| formula | system | method | remark | result |
|---|---|---|---|---|
| amorphous InGaZnO4 | Ga atom (bonded to 5 O at 1.89 to 2.13 Å), defect-free, quenched sample 5 | DFT-r2SCAN | such values missed their lab check; a learned potential made the glass | C_Q(⁷¹Ga) -19.6 MHz; EFG asymmetry parameter η 0.31 |
| non-crystalline Ga-Zn oxide of metal composition Ga:Zn = 2:1 | Ga atom (bonded to 4 O; 3.78 Å from the defect) at an O vacancy holding one H (charge -1; as H on metal; the missing O was bonded to 3 Ga; nearest metals Ga at 1.9 Å, Ga at 1.9 Å, Ga at 2.3 Å, Zn at 3.2 Å and Ga at 3.3 Å) | HSE06 on r2SCAN geometries | such values missed their lab check; a learned potential made the glass; metals trap two of the electrons, and in HSE06 such forms are almost never as stable as charge +1 | C_Q(⁷¹Ga) -15.3 MHz |
| amorphous multicomponent oxide with In, Ga and Zn cations in a mole ratio of 4:2:3 | Ga atom (bonded to 4 O; 3.49 Å from the defect) at interstitial H (charge +1; as a hydroxyl; nearest metals In at 2.6 Å, In at 2.7 Å, Zn at 2.9 Å, In at 3.2 Å and In at 3.3 Å) | HSE06 on r2SCAN geometries | such values missed their lab check; a learned potential made the glass | C_Q(⁷¹Ga) 17.3 MHz |
| amorphous In-Ga oxide (In:Ga = 1:2) | Ga atom (with a share of the trapped electrons; neighbours O at 1.88, 1.88 and 1.92 Å; nearest metal In at 2.68 Å; 1.49 Å from the defect) at an O vacancy (charge 0; the missing O was bonded to 2 In and 2 Ga; nearest metals Ga at 1.5 Å, In at 1.9 Å, In at 2.3 Å, Ga at 2.5 Å and Ga at 3.4 Å) | DFT-r2SCAN | such values missed their lab check; a learned potential made the glass; the sign means little, as η is near 1 | C_Q(⁷¹Ga) 15.8 MHz; EFG asymmetry parameter η 0.92 |
| amorphous Ga2O3 | Ga atom (bonded to 6 O; 3.57 Å from the defect) at interstitial H (charge -1; as H on metal; nearest metals Ga at 1.6 Å, Ga at 2.0 Å, Ga at 2.7 Å, Ga at 2.8 Å and Ga at 3.2 Å) | LAK on r2SCAN geometries | such values missed their lab check; a learned potential made the glass; usually not the lowest form at this charge | C_Q(⁷¹Ga) -13.7 MHz |
| amorphous In-Ga-Zn oxide (In:Ga:Zn = 1:4:1) | Ga atom (bonded to 4 O; 2.83 Å from the defect) at interstitial H (charge +1; as a hydroxyl; nearest metals Ga at 2.5 Å, Ga at 2.5 Å, Ga at 2.7 Å, Ga at 2.7 Å and Ga at 2.8 Å) | HSE06 on r2SCAN geometries | such values missed their lab check; a learned potential made the glass | C_Q(⁷¹Ga) 21.0 MHz |
| amorphous In-Ga-Zn oxide (In:Ga:Zn = 2:2:1) | Ga atom (with a share of the trapped electrons; neighbours O at 1.85, 1.87 and 1.91 Å; nearest metal In at 2.69 Å; 5.87 Å from the defect) at interstitial H (charge -1; as a hydroxyl; nearest metals Zn at 2.5 Å, In at 2.6 Å, In at 2.6 Å, Zn at 2.9 Å and Ga at 3.0 Å) | LAK on r2SCAN geometries | such values missed their lab check; a learned potential made the glass; metals trap two of the electrons, and in HSE06 such forms are almost never as stable as charge +1; includes a lasting rearrangement of the glass | C_Q(⁷¹Ga) -17.2 MHz; EFG asymmetry parameter η 0.55 |
| amorphous Ga-Zn oxide (Ga:Zn = 1:1) | Ga atom (bonded to 5 O; 2.40 Å from the defect) at interstitial H (charge -1; as a hydroxyl; nearest metals Ga at 2.4 Å, Ga at 2.5 Å, Zn at 2.5 Å, Ga at 2.7 Å and Ga at 2.9 Å) | LAK on r2SCAN geometries | such values missed their lab check; a learned potential made the glass; metals trap two of the electrons, and in HSE06 such forms are almost never as stable as charge +1; includes a lasting rearrangement of the glass | C_Q(⁷¹Ga) -10.8 MHz |
| amorphous multicomponent oxide with In, Ga and Zn cations in a mole ratio of 3:1:1 | Ga atom (neighbours O at 1.88, 1.90, 1.93 and 2.03 Å; H at 1.66 Å; nearest metal Zn at 2.89 Å; 1.66 Å from the defect) at an O vacancy holding two H (charge 0; as two H on metals; the missing O was bonded to 3 In and 1 Ga; nearest metals Ga at 1.8 Å, In at 2.3 Å, In at 2.7 Å, In at 2.7 Å and In at 3.4 Å) | HSE06 on r2SCAN geometries | such values missed their lab check; a learned potential made the glass | C_Q(⁷¹Ga) 5.2 MHz; EFG asymmetry parameter η 0.40 |
| amorphous multicomponent oxide with In, Ga and Zn cations in a mole ratio of 1:3:2 | Ga atom (bonded to 4 O; 1.73 Å from the defect) at an O vacancy (charge +2; the missing O was bonded to 3 Ga; nearest metals Ga at 1.7 Å, Ga at 1.9 Å, Zn at 3.1 Å, Zn at 3.3 Å and Ga at 3.4 Å) | LAK on r2SCAN geometries | such values missed their lab check; a learned potential made the glass; includes a lasting rearrangement of the glass | C_Q(⁷¹Ga) 19.5 MHz |
| amorphous multicomponent oxide with In, Ga and Zn cations in a mole ratio of 1:2:1 | Ga atom (bonded to 4 O; 2.46 Å from the defect) at an O vacancy (charge +2; the missing O was bonded to 3 Ga; nearest metals Ga at 2.5 Å, Ga at 2.6 Å, Ga at 2.8 Å, Zn at 3.5 Å and Ga at 3.6 Å) | DFT-r2SCAN | such values missed their lab check; a learned potential made the glass; includes a lasting rearrangement of the glass | C_Q(⁷¹Ga) 22.6 MHz; EFG asymmetry parameter η 0.83 |
| amorphous multicomponent oxide with In, Ga and Zn cations in a mole ratio of 1:1:2 | Ga atom (bonded to 4 O; 3.00 Å from the defect) at an O vacancy (charge +2; the missing O was bonded to 1 In and 2 Ga; nearest metals In at 2.2 Å, Ga at 3.0 Å, Ga at 3.0 Å, Zn at 3.1 Å and Ga at 3.4 Å) | LAK on r2SCAN geometries | such values missed their lab check; a learned potential made the glass | C_Q(⁷¹Ga) 25.3 MHz |
| non-crystalline Ga-Zn oxide of metal composition Ga:Zn = 5:1 | Ga atom (bonded to 4 O; 3.03 Å from the defect) at interstitial H (charge -1; as H on metal; nearest metals Ga at 1.6 Å, Ga at 2.4 Å, Ga at 2.9 Å, Ga at 3.0 Å and Zn at 3.1 Å) | DFT-r2SCAN | such values missed their lab check; a learned potential made the glass; usually not the lowest form at this charge | C_Q(⁷¹Ga) 17.1 MHz; EFG asymmetry parameter η 0.29 |
| amorphous In-Ga-Zn oxide (In:Ga:Zn = 2:1:2) | Ga atom (bonded to 4 O at 1.81 to 1.89 Å), defect-free, quenched sample 1 | LAK on r2SCAN geometries | such values missed their lab check; a learned potential made the glass | C_Q(⁷¹Ga) 12.4 MHz |
| amorphous In-Ga oxide (In:Ga = 1:5) | Ga atom (bonded to 5 O; 3.37 Å from the defect) at interstitial H (charge -1; as a hydroxyl; nearest metals Ga at 2.6 Å, Ga at 2.6 Å, In at 2.8 Å, Ga at 3.1 Å and Ga at 3.1 Å) | HSE06 on r2SCAN geometries | such values missed their lab check; a learned potential made the glass; metals trap two of the electrons, and in HSE06 such forms are almost never as stable as charge +1 | C_Q(⁷¹Ga) 16.5 MHz |
| amorphous multicomponent oxide with In, Ga and Zn cations in a mole ratio of 3:1:2 | Ga atom (bonded to 4 O at 1.81 to 1.88 Å) (the higher in coupling of 2 such), no defects, quench #7 | HSE06 on r2SCAN geometries | such values missed their lab check; a learned potential made the glass | C_Q(⁷¹Ga) 13.9 MHz |
| amorphous multicomponent oxide with In, Ga and Zn cations in a mole ratio of 1:3:6 | Ga atom (bonded to 4 O; 3.99 Å from the defect) at interstitial H (charge +1; as a hydroxyl; nearest metals Zn at 2.5 Å, Zn at 2.5 Å, Zn at 2.5 Å, In at 2.6 Å and Zn at 3.1 Å) | DFT-r2SCAN | such values missed their lab check; a learned potential made the glass; the sign means little, as η is near 1 | C_Q(⁷¹Ga) -18.1 MHz; EFG asymmetry parameter η 0.93 |
| non-crystalline Ga-Zn oxide of metal composition Ga:Zn = 1:2 | Ga atom (bonded to 4 O; 3.74 Å from the defect) at interstitial H (charge -1; as a hydroxyl; nearest metals Ga at 2.3 Å, Zn at 2.4 Å, Ga at 2.7 Å, Ga at 2.8 Å and Zn at 2.9 Å) | DFT-r2SCAN | such values missed their lab check; a learned potential made the glass; metals trap two of the electrons, and in HSE06 such forms are almost never as stable as charge +1 | C_Q(⁷¹Ga) 15.6 MHz; EFG asymmetry parameter η 0.23 |
| amorphous multicomponent oxide with In, Ga and Zn cations in a mole ratio of 1:1:4 | Ga atom (bonded to 4 O; 3.98 Å from the defect) at an O vacancy (charge +2; the missing O was bonded to 1 In, 1 Ga and 1 Zn; nearest metals In at 2.3 Å, Zn at 2.5 Å, Ga at 2.7 Å, In at 3.4 Å and In at 3.5 Å) | DFT-r2SCAN | such values missed their lab check; a learned potential made the glass | C_Q(⁷¹Ga) 9.6 MHz; EFG asymmetry parameter η 0.60 |